Q: What does PET-OMat-S (machine-learned potential) give for the barium lanthanum copper sulfide BaLa2CuS5 [#140]?
A: The volume is 24.0 Å3/atom.

Task: estimate the DFT-PBEsol result for Rb2MnBr4 [Fmmm] (-2% uniaxial strain along [001]).
Answer: volume 32.8 Å3/atom

Q: What does MACE-MPA-0 (machine-learned potential) give for the lead mercury selenide Pb3Hg2Se5 [#166]?
A: The volume is 27.7 Å3/atom.

Task: estimate the DFT (LDA) result for Sc2AsTe [R-3m] (+1% uniaxial strain along [11-20]).
Answer: volume 21.5 Å3/atom

Task: estimate the CHGNet 0.3.0 (machine-learned potential) result for NiGaGe2O6 [R3].
Answer: volume 10.5 Å3/atom

Task: estimate the WC result for cubic K3ScF6.
Answer: volume 17.9 Å3/atom

Task: estimate the DFT-r2SCAN result for intermetallic Zr8Mo [#139].
Answer: volume 22.2 Å3/atom

Q: What does PET-OMat-S (machine-learned potential) give for the praseodymium iridium silicide PrIrSi [#129]?
A: The volume is 21.0 Å3/atom.